Simulation summary

Q: What does rev-vdW-DF2 give for the band of the Si-O stretch of O bonded to Ru and Si (one mode per cell) at the reacting site after the step O-H* + RuCpEt(CO)2 → O-Ru(C5H5)(CO)2* + C2H6 on α-cristobalite SiO2(101) with a single-silanol density of 4.9 nm⁻² (in-plane cell area of 1.6 nm²) (remark: such values missed their lab check in r2SCAN+rVV10; the product may have lower forms)?
A: The harmonic frequency is 964 cm⁻¹.